Task: estimate the HSE result for a free-standing 2D crystal of CrNbS<sub>5</sub> in P2<sub>1</sub>/m (layer count 2).
Answer: magnetic moment 0.4 μB/atom

Task: estimate the r²SCAN result for MnInAl<sub>2</sub>Zn<sub>2</sub>S<sub>8</sub> in C2/m.
Answer: magnetic moment 0.3 μB/atom

Task: estimate the GGA-PBEsol result for a (110) slab of RuTi (≈9 Å thick, Ti → Fe substitution at the outermost Ti sites).
Answer: magnetic moment 0.9 μB/atom

Q: What does GGA-PBEsol give for the (110) surface plane of Au<sub>4</sub>MnHf in P4/mmm (9.8 Å thick)?
A: The magnetic moment is 0.6 μB/atom.